Be and Ge co-doped wurtzite AlN (8.33% and 8.33% of cation sites, respectively) (stress-free, one quasi-random Al40Be4Ge4N48 cell) was studied in r2SCAN+rVV10, where its effective coordination number of Al equals 4.0, its mean bond length of Al equals 1.883 Å, its effective coordination number of Be equals 4.0, its mean bond length of Be equals 1.821 Å, its effective coordination number of Ge equals 4.0 and its mean bond length of Ge equals 1.869 Å.
Within r2SCAN+rVV10, layered hexagonal Al₀.₇₅Sc₀.₂₅N doped with 16.7 cat% Ga, held flat (clamped to the wurtzite phase's (0001) plane at +2% biaxial strain, one quasi-random Al28Sc12Ga8N48 cell) is found to have an effective coordination number of Al of 3.8, a mean bond length of Al of 1.896 Å, an effective coordination number of Ga of 3.7, a mean bond length of Ga of 1.922 Å, an effective coordination number of Sc of 4.6 and a mean bond length of Sc of 2.069 Å.